First-principles data

- lanthanum copper zirconium oxide (LaCuZr$_{2}$O$_{6}$) [P4/mmm, no. 123]: PBE incompressibility 160 GPa
- Mo2SSe3 [P3m1]: PBE0@PBE calculated minimum vertical band gap 2.387 eV